Computed values

Formula & Space group & Case & Functional & Remark & Result \\
\hline
La$_{3}$Ir$_{2}$ & R-3 & cell and coordinates from the r²SCAN meta-GGA & r²SCAN with spin–orbit coupling + Boltzmann transport with a constant mean free path & the same calculation in r2SCAN missed its lab check; the structure isn't fully relaxed & apparent charge-carrier density from the modulus of the mean Hall constant at 295 K 2.79 ×10²² cm⁻³; 295 K Hall mobility per nm of MFP 0.606 cm2/V·s \\
α-cristobalite SiO2(101) with 2.4 OSiMe3 and 2.4 OH per nm² & - & Br atom (bonded to Hf; accepting an H bond from O; one of 4 alike) of intact adsorbed HfBr4, coverage 0.61 per nm² & r²SCAN+rVV10 & one of several forms of this termination & d_Br-Hf 2.55 Å; H···acceptor distance of the hydrogen bond accepted from O 2.55 Å; vertical distance above the highest heavy atom of the adsorbate-free surface -1.2 Å \\
clean Pt(111) & - & ordered monolayer of the thiol C18H38S (R-SH → RS* + ½ H2, R = octadecyl), areal density 3.75 nm⁻², 1-molecule supercell & rev-vdW-DF2 & this kind of calculation missed its lab check & SAM thickness (uncoated surface's top atom to molecules' top atom, H atoms excluded) 17.3 Å \\
Cu in place of one Ir atom 4.6 Å below the stepped Ir(211) surface & - & - & rev-vdW-DF2 & - & height h of Cu above the top atoms of the bare surface -4.60 Å; Cu displacement from the ideal lattice site 0.01 Å; distance from the copper atom to its nearest iridium neighbor 2.70 Å; net charge on copper (Bader partitioning) 0.33 e; greatest distance moved by a host atom 0.03 Å \\
Si(111) with one H on each top Si atom & - & etch step (*Si)2Si(OH)2 + H2O(g) + NH3(g) → (*Si)Si(OH)3 + *SiH + NH3(g) (H2O breaking the Si-Si back bond, with NH3 as the proton's relay; once the site has reacted with 1 H2O), 1.15 nm² supercell & transition-state theory on r²SCAN+rVV10 & this method missed its lab check on barriers; a higher saddle may lie on the way & base-10 logarithm of the forward rate constant in s⁻¹ at 25 °C, with the adsorbed state as the initial state -3.6; base-10 logarithm of the forward rate constant in s⁻¹ at 250 °C, with the adsorbed state as the initial state 3.0; base-10 logarithm of the forward rate constant in s⁻¹ at 600 °C, with the adsorbed state as the initial state 6.5 \\
amorphous multicomponent oxide with In, Ga and Zn cations in a mole ratio of 1:1:2 & - & O atom (bonded to 2 In, 1 Ga and 1 Zn; 3.39 Å from the defect) at an O vacancy holding one H (charge +1; as H on metal; the missing O was bonded to 2 In and 2 Zn; nearest metals Zn at 1.9 Å, In at 2.1 Å, In at 2.5 Å, Zn at 3.0 Å and Ga at 3.4 Å) & r2SCAN & not checked against measurements; a learned potential made the glass; without the cell's charged background, about 0.2 eV higher per unit of positive charge; with the core hole its sign may differ & O 1s binding energy shift in the initial-state approximation, relative to the O mean in the pristine film 0.95 eV; initial-state contribution to the O 1s binding energy shift, referenced to the same atom with no defect present 0.11 eV \\
bimolecular gas-phase abstraction step OH + SiH$_{3}$N(CH$_{3}$)$_{2}$ → H$_{2}$O + SiH$_{2}$N(CH$_{3}$)$_{2}$ & - & - & r²SCAN-D4//ωB97X-D3(BJ) & - & ΔH$_{rxn}$ at 298 K -125.7 kJ mol⁻¹ \\
Ru(C$_{2}$H$_{5}$)Cl$_{3}$(ads) → Ru(C$_{2}$H$_{4}$)Cl$_{3}$(ads) + H(ads) on Al-terminated RuAl(100) & - & - & harmonic transition-state theory on r²SCAN+rVV10//rev-vdW-DF2 & the same calculation in rev-vdW-DF2 missed its lab check on barriers & lg(k$_{fwd}$/s⁻¹) at 200 °C -2.7; lg(k$_{fwd}$/s⁻¹) at 300 °C 0.0; lg(k$_{fwd}$/s⁻¹) at 400 °C 1.9 \\